Pd3Ca2Sb4 (I4/mmm) (r2SCAN-optimized geometry) was studied in PBEsol, where its mean Fermi velocity equals 5.61 ×10⁵ m/s.
the SiH2OC(CH3)(CHC(CH3)(O)) surface species on Ir(111) was studied in r2SCAN+rVV10//rev-vdW-DF2 (remark: the same calculation in rev-vdW-DF2 missed its lab check; a pose with a barely broken bond is lower; some starts fell apart, so it may be short-lived), where its formation energy (against CH4(g), H2O(g), SiH4(g) and H2(g)) equals 2.48 eV.
An O atom (bonded to 1 Ga and 2 Zn; to 1 Ga and 3 Zn without the defect; 3.12 Å from the defect) at an O vacancy holding one H (charge -1; as H on metal; the missing O was bonded to 2 In and 1 Ga; nearest metals Zn at 1.5 Å, In at 1.9 Å, Zn at 2.1 Å, Zn at 2.6 Å and Ga at 3.0 Å) in amorphous InGaZnO4 (cooled at 270 K/ps) was studied in r²SCAN (remark: such values missed their lab check; a learned potential made the glass; metals trap two of the electrons, and in HSE06 such forms are almost never as stable as charge +1; includes a lasting rearrangement of the glass; the sign means little, as η is near 1), where its quadrupole coupling C_Q of ¹⁷O equals -3.66 MHz and its field-gradient asymmetry η equals 1.
the intermediate in the aqueous cleavage of the P-O bond of PO(OH)2-OSi(OH)3 (a cluster model of phosphosilicate glass) by HF2⁻ (3 further explicit waters, etchant at 1 mol/L, associative path; at this point: adduct) was studied in B3LYP-D4/C-PCM, where its P-O distance (bond to the leaving group) equals 1.680 Å, its P-F distance (new bond) equals 1.772 Å and its angle between the new bond and the bond to the leaving group equals 171 degrees.
a stack of α-In2Se3-type In2S3 (fourfold side up), α-In2Se3-type In2S3 (fourfold side up) and α-In2Se3-type In2S3 (fourfold side down) (bottom to top) in AcBbA BaCcB CaAbC stacking (site letters run upward through the stack, cations lowercase and anions uppercase) was studied in rev-vdW-DF2 (remark: not checked against measurements; rough, as the gap is nearly or fully closed), where its mean electrostatic potential at layer 2's atoms minus layer 1's (from the bottom) equals 1143.8 mV and its mean electrostatic potential at layer 3's atoms minus layer 2's (from the bottom) equals -115.6 mV.
Within transition-state theory on HSE06-D3(BJ)//r2SCAN+rVV10, RuO4 adsorbed on a full inhibitor layer of CF3COOH (bound by CF3COOH + OH* → C2O2F3* + H2O; 3.4 per nm²) on a-SiO2 with a surface OH coverage of 4.1 per nm² (surface cell area 1.45 nm²) (remark: not checked against measurements; one patch of a glass that a learned potential made; the slab has a lower form; with estimated vibrations) is found to have a Arrhenius activation energy of molecular desorption (250 °C) of 0.28 eV, a log10 of the rate constant of molecular desorption in s⁻¹ (150 °C) of 12.1 and a log10 of the rate constant of molecular desorption in s⁻¹ (250 °C) of 12.7.
Within PBEsol on r2SCAN+rVV10 geometries, a free-standing (010) film of 6 cation layers cut from polar orthorhombic (Pca21) ZrO2 (polar axis c, bare) (remark: not checked against measurements) is found to have a surface energy (mean of both faces) of 1.71 J/m², an energy relative to the bulk monoclinic (P21/c) phase of 529.0 meV per cation, an energy of the crystal that it was cut from relative to the bulk monoclinic (P21/c) phase of 52.3 meV per cation and a magnitude of the difference between its faces' vacuum levels of 0.00 eV.
Within rev-vdW-DF2, the reaction O3* → O2* + O* on Rh(111) precovered with 4.0 Cl per nm² (1.01 nm² cell) (remark: this method missed its lab check on clean surfaces' barriers; a stray imaginary mode, so a lower structure may lie near; no saddle was found on the path) is found to have an energy of the proposed path's top above the separately adsorbed products of 2.38 eV and an energy of the proposed path's top relative to the gas-phase reactant of -2.36 eV.
Within ωB97M-V//r2SCAN+rVV10, the reaction O-H* + Hf(NMe2)4 → O-Hf(NMe2)3* + HNMe2 (Hf(NMe2)4 = tetrakis(dimethylamido)hafnium) at a full inhibitor layer of hexanethiol (bound by HexSH + OH* → C6H13S* + H2O; 4.2 per nm²), less one molecule per cell, on a-HfO2 with a surface OH coverage of 6.7 per nm² (surface cell area 1.19 nm²) (remark: not checked against measurements; one patch of a glass that a learned potential made; the separated products may be too high) is found to have a reaction energy (from the separated reactants to the separated products) of -0.03 eV.
the H3PO4-assisted Si(NH2)F2-NH2 + H2O reaction (aqueous Si–N cleavage, silicon nitride cluster model) (3 additional explicit H₂O, etchant at 1 mol L⁻¹, associative reaction path) was studied in ωB97M-V/C-PCM//B3LYP-D4 (remark: this method missed its lab check; the change with temperature is unreliable; ωB97M-V's Si-N barriers are far below those from measured etch rates), where its log10 of the Eyring rate per bond in s⁻¹ (80 °C, 1 mol/L of etchant) equals 3.1 and its log10 of the Eyring rate per bond in s⁻¹ (160 °C, 1 mol/L of etchant) equals 4.8.
Within B2GP-PLYP-D3(BJ)//ωB97X-D3(BJ), the formation of the CoHCl⁺/Cl⁻ ion pair (cation rearranged) in electron collisions with free CoHCl2 molecules (remark: not checked against measurements; spin-contaminated) is found to have a thermochemical threshold energy at 0 K of 7.16 eV.
Intact adsorbed NH3 on bare (111)-oriented aluminum surface (adsorbate coverage of 0.91 per nm²) was studied in r2SCAN on r2SCAN+rVV10 geometries, where its work function with the adsorbate equals 3.29 eV.
Within HSE06 (partly with r2SCAN force constants) + T-matrix and Boltzmann transport, the Zn_Ga defect in β-Ga2O3 (Ga(tet) site, q = -1, N_defect = 1e20 cm^-3, T = 300 K, BTE-RTA, no scattering by free carriers) (remark: the same calculation in r2SCAN missed its lab check on dopants that give free carriers; the defect's scattering is probably a little low) is found to have a phonon frequency (below which 50% of the heat is carried) of 2.2 THz and a phonon mean free path (below which 50% of the heat is carried) of 76 nm.
Within r2SCAN+rVV10, Y-doped, O-deficient Pca2_1 ZrO2 with Y on 6.25% of cation sites and O vacancies on 1.56% (charge-compensating) plus 1.56% (uncompensated) of the O sites (stress-free, single Zr30Y2O62 special quasirandom structure, collective polarization reversal through the Pbcm intermediate with oxygen crossing the cation planes) is found to have a mean travel of the anions relative to the cations of 0.731 Å and an effective charge of an anion over its travel of -2.01 e.
the gas-phase reaction GaMe2(tBu) → GaHMe2 + Me2C=CH2 was studied in transition-state theory on r2SCAN-D4//PBE0-D3(BJ) (remark: not checked against measurements), where its log10 of the high-pressure rate constant in s⁻¹ (200 °C) equals -2.9, its log10 of the high-pressure rate constant in s⁻¹ (300 °C) equals -0.2 and its log10 of the high-pressure rate constant in s⁻¹ (400 °C) equals 1.7.
the aqueous cleavage of the Si-H bond of Si(OSiH3)(SiH3)(OH)-H (a cluster model of silicon with oxygen) by HF2⁻ (3 additional explicit H₂O, etchant at 1 mol L⁻¹, associative reaction path) was studied in LC-ωPBE-D3(BJ)/SMD//B3LYP-D4 (remark: this method missed its lab check; the change with temperature is unreliable), where its log10 of the Eyring rate per bond in s⁻¹ (80 °C, 1 mol/L of etchant) equals 3.5.